According to HISS + one-dimensional multiphonon theory with HSE06 coupling, C on Si's site next to a vacancy of Si in 4H-SiC [P63mc] (on the hexagonal site of Si and the hexagonal site of Si, net spin 1 μB at charge +1 and 0 μB at charge 0) (remark: the same atoms are lower as another defect; may be a broken-symmetry spin state; the spin is unsure; the carrier changes its orbital on the way; near or past the s-wave limit, so it only shows fast capture; such values missed their lab check badly, and real capture can be far faster) has a direct multiphonon capture cross-section at 300 K (hole capture at charge 0) of 4.6e-14 cm².
At the CCSD(T)//ωB97X-D3(BJ) level, gaseous AgCl(PMe3) (name: chloro(trimethylphosphine)silver) (remark: not checked against measurements; the ion is at best metastable; a dipole-bound anion wouldn't show in this basis) shows an adiabatic electron affinity of -0.12 eV.
According to r2SCAN molecular dynamics, the recoil ejection of Hf from the surface of a-HfO2 carrying 6.7 OH nm⁻², 3.3 nm⁻² of which were then replaced by Cl (kick along the outward normal to the Hf atom, which has 5 Hf-O and 2 Hf-Cl bonds to the surface and lies 3.39 Å below the highest atom, 1.19 nm² cell at 0 K, one trajectory after a recoil of 15.57 eV, the departing fragment being the kicked atoms with any ligands that hung on them, less any that have broken away) (remark: may be off, as the trajectory didn't conserve energy well; a learned potential made the glass) has a magnetic moment within the departing fragment's atomic spheres (at 13.3 fs) of 0.00 μB, a magnetic moment within the departing fragment's atomic spheres (at 28.3 fs) of 0.00 μB, a magnetic moment within the departing fragment's atomic spheres (at 44.8 fs) of 0.00 μB, a magnetic moment within the departing fragment's atomic spheres (at 67.3 fs) of 0.00 μB, a magnetic moment within the departing fragment's atomic spheres (at 95.8 fs) of 0.00 μB and a magnetic moment within the departing fragment's atomic spheres (at 128.5 fs) of 0.00 μB.
At the HSE06-D3(BJ)//r2SCAN+rVV10 level, the ligand transfer F* + SiBr4 → Br* + SiFBr3, which hands Br to a top Al atom (originally bonded to 2 O and 2 F) on non-crystalline Al2O3 with 7.2 F atoms per square nanometre (1.11 nm² surface cell) (remark: not checked against measurements; one patch of a glass that a learned potential made; the surface is metastable, as it has a lower form) shows an adsorption energy before reaction (negative if bound) of -0.85 eV, a reaction energy (from the separated reactants to the separated products) of -0.31 eV, a reaction energy (from the separated reactants to the adsorbed products, before desorption) of -0.85 eV and a desorption energy of the gaseous product of 0.54 eV.